Simulation summary

[r2SCAN+rVV10] bare Cu(110), surface Cu atom (bonded to 11 Cu, and to Al of the adsorbate; 1.1 Å below the adsorbate-free surface's top heavy atom) beside the adsorbed product of the step AlMe3 → AlMe2* + Me*, coverage 0.93 per nm² (remark: the product may have lower forms): shortest bond length Cu-Cu = 2.47 Å, longest bond length Cu-Cu = 2.58 Å, bond length Cu-Al (to the adsorbate) = 2.49 Å